Calculated properties

Compound  Space group  Case  Theory  Remark  Surface energy σ [J/m^2]  expt.
ordered In0.5Ga0.5Sb (11-20) surface  P3m1  film thickness 8.9 Å  PBE+D3(BJ)  doubtful: it includes the strain energy of another functional's geometry  0.5  -
TiO2 (001) surface  Pnma  film thickness 9.0 Å  PET-MAD-S 1.6 (machine-learned potential)  -  0.8  TiO2 (rutile, P42/mnm): mean surface energy = 2.2 J/m² (calorimetry)